Tl3La2BiSe6 (#12) | r²SCAN+rVV10 | occupation n_6s per Tl atom: 1.9 | centroid of the occupied Tl 6s PDOS (E_VBM = 0): -4.56 eV | occupation n_6p per Tl atom: 1.0 | occupation n_5d per La atom: 1.8 | occupation n_4f per La atom: 0.2 | centroid of the occupied La 4f PDOS (E_VBM = 0): -1.46 eV
HfNiCuIn (#216) | DFT (r2SCAN) | occupation n_5s per In atom: 1.1 | occupied In 5s band center relative to the Fermi level: -6.85 eV | occupation n_5p per In atom: 2.7 | occupied In 5p band center relative to the Fermi level: -3.31 eV
ErAu3Al7 (#167) | DFT (r2SCAN) | occupation n_5d per Er atom: 2.3 | occupied Er 5d band center relative to the Fermi level: -2.57 eV | occupation n_5d per Au atom: 9.5 | occupied Au 5d band center relative to the Fermi level: -6.19 eV | occupation n_3p per Al atom: 2.3 | occupied Al 3p band center relative to the Fermi level: -3.89 eV
MgAg14Ga (Amm2) | DFT (r2SCAN) | occupation n_4d per Ag atom: 9.9 | occupied Ag 4d band center relative to the Fermi level: -4.88 eV | occupation n_4s per Ga atom: 1.5 | occupied Ga 4s band center relative to the Fermi level: -6.34 eV | occupation n_4p per Ga atom: 2.9 | occupied Ga 4p band center relative to the Fermi level: -3.17 eV
TaNiGe (#62) | DFT (r2SCAN) | occupation n_5d per Ta atom: 4.1 | occupied Ta 5d band center relative to the Fermi level: -2.80 eV | occupation n_3d per Ni atom: 8.9 | occupied Ni 3d band center relative to the Fermi level: -2.43 eV | occupation n_4s per Ge atom: 1.3 | occupied Ge 4s band center relative to the Fermi level: -10.17 eV
Sr2SnAs2 (P4/mbm) | r²SCAN+rVV10 | occupation n_5s per Sn atom: 1.8 | occupied Sn 5s band center relative to the Fermi level: -7.00 eV | occupation n_5p per Sn atom: 2.9 | occupied Sn 5p band center relative to the Fermi level: -2.53 eV | occupation n_4s per As atom: 1.8 | occupied As 4s band center relative to the Fermi level: -11.10 eV
Zr10Ga3Bi3 (#189) | DFT (r2SCAN) | occupation n_6s per Bi atom: 1.5 | occupied Bi 6s band center relative to the Fermi level: -12.03 eV | occupation n_6p per Bi atom: 3.5 | occupied Bi 6p band center relative to the Fermi level: -3.70 eV
HfIrGa2 (#63) | DFT (r2SCAN) | occupation n_5d per Hf atom: 2.9 | occupied Hf 5d band center relative to the Fermi level: -2.68 eV | occupation n_5d per Ir atom: 8.0 | occupied Ir 5d band center relative to the Fermi level: -3.02 eV | occupation n_4s per Ga atom: 1.0 | occupied Ga 4s band center relative to the Fermi level: -7.40 eV
Ca2Pt4InSi3 (#115) | DFT (r2SCAN) | occupation n_3p per Si atom: 3.0 | occupied Si 3p band center relative to the Fermi level: -4.01 eV
BaCo2Ga6Al3 (#191) | DFT (r2SCAN) | occupation n_5p per Ba atom: 5.9 | occupied Ba 5p band center relative to the Fermi level: -14.03 eV | occupation n_3d per Co atom: 8.1 | occupied Co 3d band center relative to the Fermi level: -2.11 eV | occupation n_4s per Ga atom: 1.1 | occupied Ga 4s band center relative to the Fermi level: -6.42 eV
SrGe4O9 (#150) | DFT (r2SCAN) | occupation n_4s per Ge atom: 0.6 | centroid of the occupied Ge 4s PDOS (E_VBM = 0): -7.11 eV | occupation n_4p per Ge atom: 1.0 | centroid of the occupied Ge 4p PDOS (E_VBM = 0): -3.95 eV | occupation n_2p per O atom: 5.0 | centroid of the occupied O 2p PDOS (E_VBM = 0): -2.15 eV
Y2Zr3Ga4 (#14) | DFT (r2SCAN) | occupation n_4p per Ga atom: 2.5 | occupied Ga 4p band center relative to the Fermi level: -1.75 eV